First-principles data

compound; system; method; remark; result
bare W(110); "reaction WOCl4 → WOCl3* + Cl* at a full inhibitor layer of butanethiol (bound by BuSH → C4H9* + S* + ½ H2; 2.7 per nm²), 1.48 nm² cell, gas at 10 Pa"; transition-state theory on rev-vdW-DF2//r2SCAN+rVV10; "not checked against measurements; an unconfirmed saddle; each molecule is taken to wait as the bound ion; the inhibitors move aside, over an unknown barrier; the top may be a constrained point on the way into the layer; with estimated vibrations"; log10 kr (reverse reaction, kr in s⁻¹) at 400 °C 2.5
bare Ru(0001) surface; "reaction Ru(PhEt)(Et-chd) → Ru(PhEt)* + Et-chd* (Ru(PhEt)(Et-chd) = (1-ethyl-1,4-cyclohexadiene)(ethylbenzene)ruthenium) at a full inhibitor layer of trimethoxy(propyl)silane (bound by Si(nPr)(OMe)3 → SiC6H15O3* + ½ H2; 1.9 per nm²), 1.57 nm² cell, gas at 10 Pa"; transition-state theory on optB88-vdW//r2SCAN+rVV10; "not checked against measurements; a higher saddle may lie on the way; a spectator ligand has slipped on or left its metal; from a constrained structure, not a true saddle; the inhibitors move aside, over an unknown barrier; with estimated vibrations"; log10 kr (reverse reaction, kr in s⁻¹) at 250 °C -7.4
bare Mo(110) surface; "reaction Hf(NMe2)4 → C8H23HfN4* + H* (by C-H scission; Hf(NMe2)4 = tetrakis(dimethylamido)hafnium) at a full inhibitor layer of butanethiol (bound by BuSH → C4H9S* + ½ H2; 5.9 per nm²), less one molecule per cell,, 1.54 nm² cell, gas at 10 Pa"; transition-state theory on optB88-vdW//r2SCAN+rVV10; "not checked against measurements; a higher saddle may lie on the way; a product has no bond to the surface, and might desorb; an unconfirmed saddle; with estimated vibrations"; log10 kr (reverse reaction, kr in s⁻¹) at 250 °C -2.9
bare TiN(100); "reaction Ru(dmbd)(CO)3 → Ru(dmbd)(CO)2* + CO* (Ru(dmbd)(CO)3 = tricarbonyl(2,3-dimethylbutadiene)ruthenium) at a full inhibitor layer of trimethoxy(propyl)silane (bound by Si(nPr)(OMe)3 → SiC5H13O2* + CH3O*; 1.7 per nm²), 1.78 nm² cell, gas at 10 Pa"; transition-state theory on r2SCAN+rVV10; "not checked against measurements; an unconfirmed saddle; with estimated vibrations"; log10 kr (reverse reaction, kr in s⁻¹) at 250 °C 6.0